Compound & Symmetry & System & Functional & True shear stress (at 1.4% shear strain) [GPa] & True shear stress (at 3.5% shear strain) [GPa] & True shear stress (at 7% shear strain) [GPa] & True shear stress (at 10.5% shear strain) [GPa] & True shear stress (at 14% shear strain) [GPa] & True shear stress (at 17.5% shear strain) [GPa] \\
\hline
AlN & P6₃mc & ordered substitutional alloy with In occupying 1/8 of the Al sites, wurtzite-type, uncharged Al₇InN₈ cell in space group P3m1, under pure shear stress along [1̄21̄0] on (101̄0), remaining stresses relaxed & DFT-r2SCAN & 1.67 & 4.14 & 8.05 & 11.5 & 14.4 & 16.6 \\